First-principles data

[PBE+D3(BJ)] Zr3STe5 (space group P3m1): computed band gap Eg = 0.00 eV
[PBE+D3(BJ)] Ti2Mo2S3Se5 (space group P3m1, No. 156), on the lattice of W2Mo2S3Se5: ⟨dNN⟩ = 2.459 Å, avg. NN distance at the Ti site (6 neighbors) = 2.488 Å
[PET-MAD-S 1.6+D3(BJ) (machine-learned potential)] YSc2InN4 (space group R-3m, No. 166) (remark: without LO-TO splitting): top zone-centre optical mode = 661 cm⁻¹
[PET-OMat-S (machine-learned potential)] Cu4CdZnSn2S8 (space group P-42m, No. 111): E_f = -0.44 eV/atom